DFT results

Compound & Space group & Case & Functional & Result \\
\hline
Ca$_3$ScNSb$_2$ & Immm & +1% uniaxial strain along [010] & HSE06 & first-shell Ca bond distance (max.) 2.573 Å; average transverse strain -0.155 % \\
Ca$_5$Pt$_4$ & C2/m & +0.75% biaxial strain in the (001) plane & r2SCAN & first-shell Ca bond distance (max.) 3.269 Å; relative change in the (001) interplanar spacing -0.877 % \\
Ca$_3$Ag$_4$In$_2$ & C2/m & +2.4% uniaxial strain along [100] & r2SCAN & first-shell Ca bond distance (max.) 3.865 Å; average transverse strain -0.826 % \\
SrCaPdNiAs4 & P1 & +0.5% uniaxial strain along [100] & r2SCAN & first-shell Ca bond distance (max.) 3.492 Å; average transverse strain -0.173 % \\
ordered Sr$_{0.5}$Ca$_{0.5}$MgAg$_2$ & Pmm2 & +1.2% biaxial strain in the (010) plane & r2SCAN & first-shell Ca bond distance (max.) 3.960 Å; relative change in the (010) interplanar spacing -1.030 % \\
Ca$_2$PtAu & Amm2 & - & r2SCAN & first-shell Ca bond distance (max.) 3.093 Å \\
Ca2CuF8 & C2/m & +2% biaxial strain in the (010) plane & r2SCAN & first-shell Ca bond distance (max.) 2.510 Å; relative change in the (010) interplanar spacing -0.913 % \\
ordered Sr$_{0.5}$Ca$_{0.5}$Y$_2$O$_4$ & Amm2 & -1.2% biaxial strain in the (001) plane & r2SCAN & first-shell Ca bond distance (max.) 2.304 Å; relative change in the (001) interplanar spacing 0.835 % \\
CaCoIn & Pnma & at 0.5 GPa & r2SCAN & first-shell Ca bond distance (max.) 3.286 Å; volume change -0.756 % \\
Ca$_2$ScAgS$_4$ & P2/m & +1.2% uniaxial strain along [100] & HSE06 & first-shell Ca bond distance (max.) 2.936 Å; average transverse strain -0.322 % \\
Ca4TeSF4 & Cmmm & +2.4% uniaxial strain along [010] & r2SCAN & first-shell Ca bond distance (max.) 2.340 Å; average transverse strain -0.468 % \\
Ca$_2$Ni$_6$Cu$_3$Ag & Imm2 & - & r2SCAN & first-shell Ca bond distance (max.) 3.274 Å \\